According to rev-vdW-DF2, the reaction Mo(C6H6)2(g) + 6 HCHO(g) → Mo(s) + 6 C2H2(g) + 6 CO(g) + 6 H2(g) (remark: this method missed its lab check, putting depositions too far uphill) has a ΔEel for the reaction of 15.29 eV, a free energy of reaction, ΔGr, at 200 °C and a partial pressure of 1 bar for each gas of 5.89 eV, a free energy of reaction, ΔGr, at 300 °C and a partial pressure of 1 bar for each gas of 4.25 eV and a free energy of reaction, ΔGr, at 400 °C and a partial pressure of 1 bar for each gas of 2.59 eV.